{"compound": "2H-SnS2", "space_group": "P-3m1", "system": "S on Sn's site", "method": "r2SCAN+rVV10 with HSE06 band edges", "remark": "further charges may be stable", "(+/0) level relative to the valence band maximum [eV]": 0.34, "(+/0) level's depth below the conduction band minimum [eV]": 1.98}